With r²SCAN, we obtain for cadmium on the aluminum site (Cd_Al) in hexagonal niobium aluminum carbide (Nb₄AlC₃) in P6₃/mmc, #194 (Cd doping level: 25%) a DOS within ~0.4 eV of E_F of 0.302 states/eV per atom.
With GGA-PBEsol, we obtain for hexagonal barium arsenide (Ba₅As₃) in P6₃/mcm, #193 a DOS within ~0.4 eV of E_F of 0.436 states/eV per atom.